DFT results

Task: estimate the DFT-r2SCAN result for Y6NiS5 in C2/m.
Answer: elastic constant (C11) 151 GPa, elastic constant (C12) 41.1 GPa, elastic constant (C13) 55.6 GPa, elastic constant (C22) 152 GPa, elastic constant (C23) 55.2 GPa and elastic constant (C33) 136 GPa

Task: estimate the r2SCAN+rVV10 result for Ga$_{2}$Cd$_{3}$Te$_{6}$ in C2, no. 5.
Answer: hole mass (at 3° from c) 0.37 m_e, hole mass (along b) 0.67 m_e and hole mass (at 3° from the normal to the bc plane) 2.0 m_e

Q: What does DFT-r2SCAN give for BaIn3Sn2 in C2/m?
A: The shear modulus is 18.1 GPa, the Young's modulus is 46.5 GPa, the Poisson ratio is 0.29, the density is 6.39 g/cm³, the hydrostatic bulk modulus is 36.3 GPa and the universal anisotropy index is 0.33.

Q: What does DFT-HSE06 give for ThLi$_{2}$Rb$_{2}$Se$_{4}$ in C2/m, no. 12?
A: The calculated band gap is 2.9 eV.

Q: What does DFT-r2SCAN give for IrCoHf$_{2}$ in Fm-3m, no. 225?
A: The interband ε2 (0.5 eV) is 36, the interband ε2 (0.75 eV) is 37, the interband ε2 (1 eV) is 23, the interband ε2 (1.25 eV) is 16, the interband ε2 (1.5 eV) is 19 and the interband ε2 (2 eV) is 27.

Q: What does DFT-r2SCAN give for CoPtSn4 in R-3m?
A: The permittivity at 633 nm (ε1) is 1.7 and the permittivity at 633 nm (ε2) is 29.

Q: What does DFT-r2SCAN give for Pr4B4O11F2 in C2/c?
A: The electron density of states mass is 7.5 m_e, the effective density of conduction states at 300 K is 5.1e+20 per cm³, the distance to the next conduction band is 0.00 eV, the hole mass is 5.3 m_e, the hole density of states mass is 7.2 m_e and the effective density of valence states at 300 K is 4.8e+20 per cm³.

Q: What does DFT-r2SCAN give for In2Sn5 in R-3m?
A: The mean Bader charge (In) is 0.12 e and the mean Bader charge (Sn) is -0.05 e.

Q: What does DFT-HSE06 give for VMgKF$_{6}$ in Imma, no. 74?
A: The sizes of the largest moments within atomic spheres (V) is 1.53 μB.

Task: estimate the DFT-r2SCAN result for SnRu$_{4}$Ti$_{3}$ in Pmmm, no. 47.
Answer: plasma frequency 2.14 eV, rms Fermi velocity 4.57 ×10⁵ m/s, resistivity times mean free path 51.8 ×10⁻¹⁶ Ω m², lowest plasma frequency 1.58 eV, highest plasma frequency 2.81 eV and resistivity times mean free path along best axis 32.8 ×10⁻¹⁶ Ω m²

Task: estimate the r2SCAN+rVV10 result for C$_{12}$H$_{6}$F$_{6}$N$_{2}$O in C2/c, no. 15.
Answer: quadrupole coupling size (N) 4.53 MHz and highest NQR line (N) 3.53 MHz

Q: What does r2SCAN+U give for monoclinic Bi2FeO6Ti in Pm, #6?
A: The electrons per atom (filled shells, Bi 6s) is 1.7, the band centre from the valence band top (filled shells, Bi 6s) is -9.79 eV, the electrons per atom (filled shells, Bi 6p) is 1.4, the band centre from the valence band top (filled shells, Bi 6p) is -5.02 eV, the electrons per atom (filled shells, Fe 3d) is 6.2 and the band centre from the valence band top (filled shells, Fe 3d) is -3.27 eV.

Task: estimate the DFT-r2SCAN result for Sc3Zr4Al in Immm (remark: metallic, and in good metals electrons carry most of the heat).
Answer: bulk over shear modulus 1.90, longitudinal sound speed 5.30 km/s, transverse sound speed 2.95 km/s, mean sound speed 3.28 km/s, Debye temperature 344 K and minimum lattice thermal conductivity 0.77 W/(m K)

Q: What does DFT-r2SCAN give for ZnCoSrGe$_{2}$ in I-4m2, no. 119?
A: The electrons per atom (filled shells, Ge 4p) is 3.6 and the band centre from the Fermi level (filled shells, Ge 4p) is -2.94 eV.

Q: What does DFT-r2SCAN give for CoTaHf$_{2}$ in P4/mmm, no. 123?
A: The field gradient Vzz (Hf) is -0.60 ×10²¹ V/m², the field gradient's asymmetry (Hf) is 0.00, the quadrupole coupling size (Hf) is 48.8 MHz, the highest NQR line (Hf) is 10.5 MHz, the field gradient Vzz (Ta) is 3.25 ×10²¹ V/m² and the field gradient's asymmetry (Ta) is 0.00.

Q: What does DFT-r2SCAN give for Pd$_{3}$La$_{2}$Si$_{3}$ in Pmmn, no. 59?
A: The electrons per atom (filled shells, Si 3p) is 2.9 and the band centre from the Fermi level (filled shells, Si 3p) is -2.99 eV.